Simulation summary

SrCuTeF (P4/nmm), Tb on Sr's site
functional: r2SCAN with HSE06 band edges
number of unpaired spins in the +1 charge state (4f electrons not counted): 0.00
number of unpaired spins in the 0 charge state (4f electrons not counted): 1
number of unpaired spins in the -1 charge state (4f electrons not counted): 0.00

Ag1 Te2 Y1 (P-421m), Ag self-interstitial
functional: DD-RSH-CAM
(+1/0) defect level above the top of the valence band: 1.49 eV
donor ionization energy (+1/0): 0.02 eV

RbSb2Po4 (P-1), Rb vacancy, in the growth that favours it most
functional: r2SCAN+rVV10 with HSE06 band edges
formation energy in the 0 charge state with the Fermi level at the valence band maximum: 0.67 eV
formation energy in the -1 charge state with the Fermi level at the valence band maximum: 0.67 eV

monoclinic HfO2, complex formed by Sc incorporated on the Hf sublattice and Ca incorporated on the Hf sublattice
functional: PBE0
E_bind (Ca_Hf⁻² + Sc_Hf⁻¹ → (Ca_Hf–Sc_Hf)⁻³, isolated defects minus complex): -0.34 eV